Computed values

Crystal, System, Theory, Remark, Result
2H-phase WS2 (P63/mmc) with 4.17% Ru-for-W substitution (dopant concentration 7.7×10²⁰ cm⁻³), "no SOC, bulk layered, periodic neutral dopants at the undoped r2SCAN+rVV10 lattice constants, mm2 site", LAK on r2SCAN+rVV10 geometries, "not checked against measurements; another form is close in energy, and other methods may prefer it; the valence band edge is ill-defined", "computed ⟨E_IB⟩ − E_V of the lowest gap impurity band 0.24 eV; computed lowest in-gap impurity band, lower edge relative to the valence band maximum 0.18 eV; computed top of the lowest impurity-derived gap band above E_v 0.29 eV; occupancy of the lowest-energy impurity band lying in the gap 100 %; percentage of the lowest impurity band in the gap residing on Ru 21 %; Ru-neighbor share of the lowest in-gap impurity band 12 %"
"Sn_Mg-doped MgZnO2 (Pmc2_1, 3.12% of Mg sites, 6.6×10^20 cm^-3)", "ordered alloy, periodic dopants in charge state q = 0, undoped lattice parameters from r2SCAN, w/o SOC", DFT (r2SCAN), not checked against measurements, "computed ⟨E_IB⟩ − E_V of the lowest gap impurity band 0.09 eV; computed lowest in-gap impurity band, lower edge relative to the valence band maximum 0.05 eV; computed top of the lowest impurity-derived gap band above E_v 0.13 eV; occupancy of the lowest-energy impurity band lying in the gap 100 %; percentage of the lowest impurity band in the gap residing on Sn 0.0 %; Sn-neighbor share of the lowest in-gap impurity band 17 %"